Simulation summary

Q: What does LAK on r2SCAN geometries give for an O atom (bonded to 2 In, 1 Ga and 1 Zn; 2.77 Å from the defect) at an O vacancy with one H 2.2 Å away (charge -1; as H on metal; the missing O was bonded to 1 In, 1 Ga and 1 Zn; the metals nearest to the vacant site are In at 1.6 Å, Ga at 1.7 Å, Zn at 2.5 Å, Zn at 2.7 Å and Ga at 3.7 Å) in amorphous InGaZnO4 (remark: such values missed their lab check; a learned potential made the glass; metals trap two of the electrons, and in HSE06 such forms are almost never as stable as charge +1)?
A: The quadrupole coupling C_Q of ¹⁷O is -2.91 MHz.